DFT results

| Formula | Space group | Case | Method | Remark | Result |
|---|---|---|---|---|---|
| trigonal AlGaAsSb | P3m1 | (112̄0) facet, 6.3 Å slab | WC | - | calculated band gap E_g 0.5 eV |
| monoclinic ordered Pt₂Ge₀.₂₅Si₀.₇₅ | Pm | - | DFT (LDA) | - | DOS within ~0.4 eV of E_F 0.158 states/eV per atom |
| B2NP | R3m | - | DFT-HSE06 | - | calculated smallest direct gap 2.446 eV |
| trigonal VZrHfSe₆ | P3m1 | two-dimensional structure, 1 ML | PBE+D3(BJ) | - | DOS within ~0.2 eV of E_F 0.648 states/eV per atom; spin polarization near E_F 34.61 %; largest atomic spin magnetic moment 1.689 μ_B |
| FeB-type hafnium monosilicide | Pnma | - | r2SCAN+D3(BJ)-ATM | - | DOS within ~0.4 eV of E_F 0.254 states/eV per atom |
| monoclinic Bi₂Sb₂Se₃Te₃ | C2/m | (010) facet, 6.3 Å slab | DFT (LDA) | - | ionization potential (IP) 4.7 eV |
| tetragonal Zn₂C | P4₂/mnm | (001) facet, 8.2 Å slab | PET-MAD-S 1.6 (machine-learned potential) | - | surface formation energy 1.6 J m⁻² |
| monoclinic GaAl₂InAs₂Sb₂ | Pm | - | DFT-HSE06 | doubtful: it includes the strain energy of another functional's geometry | InGa₃As₂Sb₂–InAl₃As₂Sb₂ mixing energy (Pm endmembers as reference) 1.653 meV/atom |